Computed values

1. I-42m Cu2CdSnTe4(001) on I-42m Cu2CdGeTe4(001): r2SCAN+rVV10 with HSE06 band edges VBM of Cu2CdSnTe4 relative to Cu2CdGeTe4 -0.00125 eV, CBM of Cu2CdSnTe4 relative to Cu2CdGeTe4 -0.0142 eV
2. Co(0001) on ZnO(10−10) (wurtzite structure): r2SCAN+rVV10 with HSE06 band edges Φ_Bn 0.221 eV